Calculated properties

[r2SCAN meta-GGA] ZrMoCSi (R3m): density ρ = 6.486 g/cc, average nearest-neighbor distance = 2.302 Å, unit-cell parameter a = 3.267 Å, length of lattice vector c = 18.88 Å, mean bond length between the Zr site and its 3 nearest neighbours = 2.283 Å